Crystal  Space group  System  Method  Remark  Result
Ni3SeO6  No. 146  +1% (10-10) biaxial strain  PET-OMat-S (machine-learned potential)  not the ground state  energy relative to the unstrained cell 1.737 meV/atom; mean in-plane stress, positive in tension 2.741 GPa
RuIrSi4  No. 166  -  PBE  -  volume 15.5 Å³ per atom
PdNi3Ge4  No. 6  at 15 GPa  LDA  -  density of states at the Fermi level 0.241 states/eV per atom
Pb2SbVO6  Pmm2  -  PBEsol  -  lattice constant a 4.049 Å; lattice constant b 7.983 Å; lattice constant c 4.092 Å; density 8.576 g/cm³; mean distance to the nearest neighbour 2.038 Å